1. MgPd₂ (Pnma, no. 62): r2SCAN formation energy -0.6 eV per atom
2. MoCl₃Br (Immm, no. 71): PET-OMat-S (machine-learned potential) (remark: doubtful: it includes the strain energy of another functional's geometry) formation energy -1.0 eV per atom